Relaxed structures from a DFT study of an SnS-type monolayer of SnTe; at +2% biaxial strain

They can include metastable forms, forms that only their symmetry keeps from distorting, and reference structures, such as a clean host or a free molecule. Many lattices were held, and may come from another functional.

A free-standing sheet (2 Sn and 2 Te atoms), relaxed in r2SCAN+rVV10:
4
Lattice="4.6972 0 0 0 4.5905 0 0 0 18" pbc="T T F"
Te 1.301 0 7.128
Sn 2.833 2.295 8.294
Sn 4.611 0 9.706
Te 1.446 2.295 10.872

A free-standing sheet (2 Sn and 2 Te atoms), relaxed in r2SCAN:
4
Lattice="4.7832 0 0 0 4.5951 0 0 0 18" pbc="T T F"
Te 1.344 0 7.131
Sn 2.87 2.298 8.313
Sn 4.71 0 9.687
Te 1.453 2.298 10.869

A free-standing sheet (2 Sn and 2 Te atoms), relaxed in PBEsol:
4
Lattice="4.5625 0 0 0 4.5626 0 0 0 18" pbc="T T F"
Te 1.209 0 7.139
Sn 2.779 2.281 8.237
Sn 4.452 0 9.763
Te 1.459 2.281 10.861

A free-standing sheet (2 Sn and 2 Te atoms), relaxed in LDA:
4
Lattice="4.5246 0 0 0 4.5247 0 0 0 18" pbc="T T F"
Te 1.191 0 7.162
Sn 2.77 2.262 8.23
Sn 4.4 0 9.77
Te 1.455 2.262 10.838
